{"compound": "a-InZnO (In:Zn = 1:5)", "system": "O atom (bonded to 4 Zn; 3.32 Å from the defect) at an O vacancy (charge 0; the missing O was bonded to 2 In and 2 Zn; nearest metals In at 1.7 Å, Zn at 1.9 Å, Zn at 2.1 Å, In at 2.9 Å and Zn at 3.2 Å)", "method": "DFT-r2SCAN", "remark": "not checked against measurements; a learned potential made the glass; it may ionize in a larger cell; with the core hole its sign may differ", "initial-state chemical shift of the O 1s binding energy from its mean in the defect-free film [eV]": 0.14, "initial-state O 1s core-level binding energy shift relative to the same atom in the defect-free structure [eV]": 0.15}